- Mo2Se8Zr [C2/m, #12]: rev-vdW-DF2 density of states within about 0.4 eV of the Fermi level 0.585 states/eV per atom